HSE06 run on Y5CN4 (11-20) in R-3m, d_slab = 6.9 Å finished: IP = 3.1 eV
TM run on Ta-W-Mo compound TaW2Mo in F-43m, neutral V(Ta) center, 32-atom simulation cell, with respect to the elemental phases (remark: doubtful: it includes the strain energy of another functional's geometry) finished: ΔEf = 4.9 eV
PBEsol run on Hf6CN5 (0 1 0) in Cmmm, d_slab = 6.8 Å (remark: doubtful) finished: work function = 2.3 eV
r2SCAN run on Al6AsSb5 in C2 finished: calculated smallest valence-to-conduction band gap at the same k-point = 1.439 eV